Calculations on a neutral Al vacancy (next to 6 Al and 6 Zr) in Zr2Ta2AlC3 (P3m1) (48-atom cell, from the pure elements) with r²SCAN+SOC yield a defect formation energy of 3.18 eV.